First-principles data

According to B2GP-PLYP-D3(BJ)//ωB97X-D3(BJ), the unimolecular decomposition of PClBr2(g) to PClBr(g) and Br(g) (remark: not checked against measurements) has a D_0 of 2.54 eV.
At the r2SCAN-D4//ωB97X-D3(BJ) level, the gas-phase dissociation TeCl(SMe) → Te(SMe) + Cl (remark: not checked against measurements) shows a D_0 of 2.60 eV.